According to harmonic transition-state theory on optB88-vdW//rev-vdW-DF2, NH2* + O* → NH* + OH* on Rh(211) (remark: the same calculation in rev-vdW-DF2 missed its lab check on barriers) has a log10 of the forward rate constant in s⁻¹ at 200 °C, per site at unit coverages of 1.5, a log10 of the forward rate constant in s⁻¹ at 300 °C, per site at unit coverages of 3.4, a log10 of the forward rate constant in s⁻¹ at 400 °C, per site at unit coverages of 4.7 and a log10 of the reverse rate constant in s⁻¹ at 300 °C, per site at unit coverages of 4.3.

According to harmonic transition-state theory on rev-vdW-DF2, the elementary step *PO → *O + *P on Co(0001) (remark: this method missed its lab check on barriers) has a log10(kf/s⁻¹) at 200 °C of 6.5, a log10(kf/s⁻¹) at 300 °C of 7.5, a log10(kf/s⁻¹) at 400 °C of 8.3 and a log10 of the reverse rate constant in s⁻¹ at 300 °C, per site at unit coverages of 5.2.

According to harmonic transition-state theory on r²SCAN+rVV10//rev-vdW-DF2, the loss of one H atom from adsorbed CH2N to the Ni(111) surface, leaving HCN* and H* (remark: the same calculation in rev-vdW-DF2 missed its lab check on barriers) has a log10(kf/s⁻¹) at 200 °C of 5.7, a log10(kf/s⁻¹) at 300 °C of 7.0, a log10(kf/s⁻¹) at 400 °C of 8.0 and a log10 of the reverse rate constant in s⁻¹ at 300 °C, per site at unit coverages of 4.6.

At the harmonic transition-state theory on rev-vdW-DF2 level, the reaction AlH(CH3)2* + TiBr4* → AlH(CH3)2Br* + TiBr3* on the Al-terminated Al3Ti(110) surface (remark: this method missed its lab check on barriers; the program warned about an electronic state) shows a log10 of the forward rate constant in s⁻¹ at 200 °C, per site at unit coverages of 10.0, a log10 of the forward rate constant in s⁻¹ at 300 °C, per site at unit coverages of 10.6, a log10 of the forward rate constant in s⁻¹ at 400 °C, per site at unit coverages of 10.9 and a log10 of the reverse rate constant in s⁻¹ at 300 °C, per site at unit coverages of 11.2.

According to harmonic transition-state theory on rev-vdW-DF2, H loss from CH2CCH* to give CH2CC* and H* on the N-terminated (10-11) facet of epsilon-TaN (remark: this method missed its lab check on barriers) has a log10(kf/s⁻¹) at 200 °C of 3.0, a log10(kf/s⁻¹) at 300 °C of 4.8, a log10(kf/s⁻¹) at 400 °C of 6.1 and a log10 of the reverse rate constant in s⁻¹ at 300 °C, per site at unit coverages of 4.1.

At the harmonic transition-state theory on r²SCAN+rVV10//rev-vdW-DF2 level, the reaction cyclo[CCHCHCHCH]* → CHCHCHCHC* on W(110) (remark: the same calculation in rev-vdW-DF2 missed its lab check on barriers) shows a log10(kf/s⁻¹) at 200 °C of 8.9, a log10(kf/s⁻¹) at 300 °C of 9.7, a log10(kf/s⁻¹) at 400 °C of 10.2 and a log10(k_rev/s⁻¹) at 300 °C of -0.7.

At the harmonic transition-state theory on RPBE//rev-vdW-DF2 level, the reaction Al(iPr-amd)I* → Al(iPr-amd)* + I* on Al/Ni-terminated NiAl(110) (iPr-amd: N,N'-diisopropylacetamidinate) (remark: a bond is so stretched that an adsorbate may be little more than its pieces) shows a log10(kf/s⁻¹) at 200 °C of 10.0, a log10(kf/s⁻¹) at 300 °C of 10.4 and a log10(kf/s⁻¹) at 400 °C of 10.7.

At the harmonic transition-state theory on rev-vdW-DF2 level, the reaction MoHCp(CO)3* → MoCp(CO)3* + H* on Mo(110) (remark: this method missed its lab check on barriers; it probably has a faster way to split) shows a log10(kf/s⁻¹) at 200 °C of 13.0, a log10(kf/s⁻¹) at 300 °C of 13.1, a log10(kf/s⁻¹) at 400 °C of 13.1, a log10 of the reverse rate constant in s⁻¹ at 300 °C, per site at unit coverages of 3.7 and a log10 of the fraction of gas-phase collisions with the surface that lead to reaction at 300 °C of 0.0.

At the harmonic transition-state theory on rev-vdW-DF2 level, the reaction TiCp(NH)* → Ti(NH)* + (Cp)* on N/Ti-terminated TiN(100) (remark: this method missed its lab check on barriers) shows a log10(kf/s⁻¹) at 200 °C of -7.6, a log10(kf/s⁻¹) at 300 °C of -3.9, a log10(kf/s⁻¹) at 400 °C of -1.3 and a log10 of the reverse rate constant in s⁻¹ at 300 °C, per site at unit coverages of 11.2.

At the harmonic transition-state theory on RPBE//rev-vdW-DF2 level, the reaction SiHCH2CHCH2* → CH2CHCH2* + SiH* on Si-terminated CoSi2(111) shows a log10(kf/s⁻¹) at 200 °C of 7.6, a log10(kf/s⁻¹) at 300 °C of 8.8, a log10(kf/s⁻¹) at 400 °C of 9.6 and a log10 of the reverse rate constant in s⁻¹ at 300 °C, per site at unit coverages of 6.7.

According to harmonic transition-state theory on r²SCAN+rVV10//rev-vdW-DF2, cyclo[CCCHCHCH]* -> CCHCHCHC* on Al/Rh-terminated RhAl(110) (remark: the same calculation in rev-vdW-DF2 missed its lab check on barriers) has a log10(kf/s⁻¹) at 200 °C of 3.3, a log10(kf/s⁻¹) at 300 °C of 5.0, a log10(kf/s⁻¹) at 400 °C of 6.2 and a log10(k_rev/s⁻¹) at 300 °C of 7.9.

At the harmonic transition-state theory on rev-vdW-DF2 level, SiH3SiH2SiH2* → SiH2SiH2* + SiH3* on the Si-terminated ZrSi2(021) surface (c < a < b) (remark: this method missed its lab check on barriers) shows a log10(kf/s⁻¹) at 200 °C of 8.2, a log10(kf/s⁻¹) at 300 °C of 9.0, a log10(kf/s⁻¹) at 400 °C of 9.6 and a log10 of the reverse rate constant in s⁻¹ at 300 °C, per site at unit coverages of -4.5.